Within r²SCAN, nitrogen incorporated in place of oxygen in an amorphous In-Ga-O network (In-to-Ga ratio of 1 to 5) (defect charge state 0, first coordination shell of N: 2 Ga at 1.91 and 1.94 Å, 1 In at 2.12 Å) (remark: a learned potential made the glass) is found to have a net atomic charge of that N from Bader analysis of -1.13 e.